First-principles data

## NbHfB2 (Amm2)
MACE-MPA-0 (machine-learned potential) results
atomic volume: 12.1 Å³ per atom

## Lu2Te3 (R-3m)
rev-vdW-DF2 results
atomic volume: 34.7 Å³ per atom

## rhombohedral SrBiFeNbO6 (#146), (0001)-plane biaxial strain: -0.75%
SevenNet-l3i5 (machine-learned potential) results
atomic volume: 13.7 Å³ per atom

## hexagonal YCr3Ni2 (#191)
PET-OMat-S (machine-learned potential) results
atomic volume: 14.4 Å³ per atom

## Ba6Se4S (C2/m), +2% biaxial strain in the (100) plane
PET-OMat-S (machine-learned potential) results
atomic volume: 40.5 Å³ per atom

## monoclinic ZrTa3Pt2Ge4 (#8), +1% uniaxial deformation along [001]
PET-OMAD-S (machine-learned potential) results
atomic volume: 16.6 Å³ per atom

## TiCu2Ga5 (I4/mmm)
PET-OMAD-S (machine-learned potential) results
atomic volume: 14.1 Å³ per atom

## triclinic LiCd2GaSe3S (#1)
HSE06 results
atomic volume: 25.4 Å³ per atom

## Mn3Ni2IrSi6 (C2/m)
SevenNet-0 (machine-learned potential) results
atomic volume: 11.5 Å³ per atom

## rhombohedral Ni2CuIn4 (#166)
vdW-DF3-opt2 results
atomic volume: 18.7 Å³ per atom

## orthorhombic Si4Ge3Sn (#25), (010)-plane biaxial strain: +3%
PBEsol results
atomic volume: 23.8 Å³ per atom

## orthorhombic Cd3CaO4 (#65), (001)-plane biaxial strain: +1%
optB88-vdW results
atomic volume: 13.7 Å³ per atom

## monoclinic ZnTiGeO5 (#15)
PBEsol results
atomic volume: 12.1 Å³ per atom

## rhombohedral Zn2Hf7O16 (#148)
r2SCAN results
atomic volume: 11.7 Å³ per atom

## monoclinic Ti2HfS4Se2 (#8)
r2SCAN+D3(BJ) results
atomic volume: 21.1 Å³ per atom

## monoclinic TiSSe (#8)
r2SCAN+D3(BJ) results
atomic volume: 20.7 Å³ per atom